Calculated properties

Formula, Case, Method, Remark, Dissociation energy D_0 [eV]
gas-phase dissociation Cu(acac)(PH3)⁺ → Cu(acac) + PH3⁺, acac: acetylacetonato, ωB97M-V//ωB97X-D3(BJ), not checked against measurements; the double hybrid and the other functionals disagree, 3.96